Calculated properties

We ran PBEsol on CrAlF6 (#148) and found that its volume per atom is 11.3 A^3/atom.
When ScRhSnAl4 (#123) (biaxial ε∥ = +0.5%, (100) plane) is calculated with HSE06, the volume per atom is 17.9 A^3/atom.
We ran PET-OMAD-S (machine-learned potential) on ZrCuAl (#74) (under uniaxial strain of -1.5% in the [010] direction) and found that its volume per atom is 15.7 A^3/atom.
When Hg3BeS4 (Amm2) is calculated with PET-OMAD-S (machine-learned potential), the volume per atom is 22.1 A^3/atom.